Simulation summary

| Formula | Symmetry | System | experiment | Method | Result |
|---|---|---|---|---|---|
| RuCoCuAl | No. 99 | +3% [001]/[110] shear strain | - | LDA | density of states within about 0.2 eV of the Fermi level 1.242 states/eV per atom; mean Fermi velocity 2.495 10⁵ m/s; spin polarisation near the Fermi level -35.62 %; largest spin moment on one atom 1.006 μB |
| Zr2GeAsTe2 | No. 115 | - | - | rev-vdW-DF2 | volume 22 Å³/atom |
| NaMgBiI6 | No. 149 | - | - | PBEsol | volume 39 Å³/atom |
| Pd6AuIn2 | C2/m | - | - | LDA | density of states within about 0.2 eV of the Fermi level 0.420 states/eV per atom |
| Ta2MoSe4Te2 | No. 156 | biaxially strained by +4.5% in the (0001) plane, cell otherwise fixed | - | r2SCAN+rVV10 | mean distance to the nearest neighbour 2.675 Å; shortest distance from Te to its first shell of neighbours 2.740 Å; longest distance from Te to its first shell of neighbours 2.741 Å |
| AgCNSe | Pnnm | -2.4% biaxial strain in the (010) plane | - | HSE06 | computed band gap 3.1 eV |
| Mg2GeSe4 | No. 227 | - | - | r2SCAN | energy of formation -0.9 eV/atom |
| GeSe | P63mc | - | GeSe (orthorhombic distorted rocksalt, Pnma): band gap 1.1 eV | HSEsol | computed band gap 1.1 eV |